Calculated properties

orthorhombic SiGe (Pnma), +3% axial strain in the [010] direction
functional: PBE
strain-induced change in total energy: 8.488 meV atom⁻¹
σ_uniaxial (tensile > 0): 3.886 GPa

NaBiS2 (R-3m), -0.8% biaxial strain in the (0001) plane
functional: r2SCAN+D3(BJ)
strain-induced change in total energy: 1.088 meV atom⁻¹
half-trace of the in-plane stress tensor (compression negative): -0.849 GPa

cubic GaW3N (Pm-3m), -3.6% axial strain in the [001] direction
functional: PET-OMat-S (machine-learned potential)
strain-induced change in total energy: 30.32 meV atom⁻¹
σ_uniaxial (tensile > 0): -19.44 GPa

monoclinic TaBiBa2O6, (001) plane strained biaxially by +1%
functional: PET-OMAD-S (machine-learned potential)
strain-induced change in total energy: 1.705 meV atom⁻¹
half-trace of the in-plane stress tensor (compression negative): 1.754 GPa

rhombohedral AlScLa2O6 (R-3), (0001) plane strained biaxially by +1.6%
functional: SevenNet-l3i5+D3(BJ) (machine-learned potential)
strain-induced change in total energy: 6.929 meV atom⁻¹
half-trace of the in-plane stress tensor (compression negative): 5.662 GPa

trigonal Zn2SSe (P3m1), (0001) plane strained biaxially by -0.8%
functional: Stillinger-Weber (force field)
strain-induced change in total energy: 1.147 meV atom⁻¹
half-trace of the in-plane stress tensor (compression negative): -1.097 GPa

WMo2 (P-3m1), +3.6% biaxial strain in the (0001) plane, other dimensions held
functional: PET-OMat-S (machine-learned potential)
strain-induced change in total energy: 69.98 meV atom⁻¹
half-trace of the in-plane stress tensor (compression negative): 18.07 GPa

orthorhombic ZnMgO2 (Pmc21), -1.6% axial strain in the [100] direction
functional: rigid-ion Morse (force field)
strain-induced change in total energy: 0.907 meV atom⁻¹
σ_uniaxial (tensile > 0): -1.547 GPa

triclinic Ga2Ag2SeS3 (P1), (001) plane strained biaxially by +2.4%
functional: SevenNet-l3i5 (machine-learned potential)
remark: doubtful
strain-induced change in total energy: 5.886 meV atom⁻¹
half-trace of the in-plane stress tensor (compression negative): 1.655 GPa

cubic WNiPb2O6 (Fm-3m), +1% axial strain in the [001] direction
functional: MACE-MPA-0 (machine-learned potential)
strain-induced change in total energy: 0.620 meV atom⁻¹
σ_uniaxial (tensile > 0): 1.505 GPa

monoclinic PbAg2O2 (C2/c), uniaxial strain ∥ [100]: -3%, transverse dimensions constant
functional: WC
strain-induced change in total energy: 4.327 meV atom⁻¹
σ_uniaxial (tensile > 0): -2.765 GPa

tetragonal MnBaSb2 (I4/mmm), +1.5% axial strain in the [110] direction
functional: MACE-MPA-0 (machine-learned potential)
strain-induced change in total energy: 1.065 meV atom⁻¹
σ_uniaxial (tensile > 0): 0.729 GPa

orthorhombic InCdScO4 (Imma), -3% axial strain in the [100] direction
functional: PBE
strain-induced change in total energy: 6.236 meV atom⁻¹
σ_uniaxial (tensile > 0): -4.643 GPa

trigonal Mo2S3Se (P3m1), (0001) plane strained biaxially by -1.5%
functional: PET-OMAD-S+D3(BJ) (machine-learned potential)
strain-induced change in total energy: 7.111 meV atom⁻¹
half-trace of the in-plane stress tensor (compression negative): -4.554 GPa

tetragonal Au2ClBr (I41md), (001) plane strained biaxially by -1.2%
functional: PBE
strain-induced change in total energy: 0.494 meV atom⁻¹
half-trace of the in-plane stress tensor (compression negative): -0.180 GPa

scheelite-type MoSrO4, +1% axial strain in the [001] direction
functional: PBE
strain-induced change in total energy: 0.189 meV atom⁻¹
σ_uniaxial (tensile > 0): 0.720 GPa

orthorhombic NiCoTi2Si2 (Amm2), (010) in-plane biaxial strain of +3%, no out-of-plane cell relaxation
functional: MACE-MPA-0 (machine-learned potential)
strain-induced change in total energy: 27.56 meV atom⁻¹
half-trace of the in-plane stress tensor (compression negative): 10.49 GPa

ZrTiV2N4 (P2/m), -1.2% biaxial strain in the (001) plane
functional: MACE-MPA-0 (machine-learned potential)
strain-induced change in total energy: 3.135 meV atom⁻¹
half-trace of the in-plane stress tensor (compression negative): -4.357 GPa

hexagonal Ba2H3NO6 (P-62m), (0001) plane strained biaxially by +3.6%
functional: PBEsol
strain-induced change in total energy: 8.771 meV atom⁻¹
half-trace of the in-plane stress tensor (compression negative): 3.208 GPa

monoclinic Nb2O2F3 (C2/c), (001) plane strained biaxially by +2%
functional: PBE
strain-induced change in total energy: 5.486 meV atom⁻¹
half-trace of the in-plane stress tensor (compression negative): 3.330 GPa

orthorhombic Nb3HfO8 (Immm), (001) plane strained biaxially by -3%
functional: MACE-MPA-0 (machine-learned potential)
strain-induced change in total energy: 36.81 meV atom⁻¹
half-trace of the in-plane stress tensor (compression negative): -17.39 GPa

SnGeC14 (P-4m2), +0.5% biaxial strain in the (001) plane
functional: GFN1-xTB (tight binding)
strain-induced change in total energy: 0.738 meV atom⁻¹
half-trace of the in-plane stress tensor (compression negative): 3.240 GPa

rhombohedral SnZnO3 (R32), (0001) plane strained biaxially by -2%
functional: rigid-ion Morse (force field)
strain-induced change in total energy: 9.128 meV atom⁻¹
half-trace of the in-plane stress tensor (compression negative): -6.763 GPa

SrPdZnGe2 (I-4m2), +3% uniaxial strain along [100], other dimensions held
functional: PET-OMat-S (machine-learned potential)
strain-induced change in total energy: 5.721 meV atom⁻¹
σ_uniaxial (tensile > 0): 2.995 GPa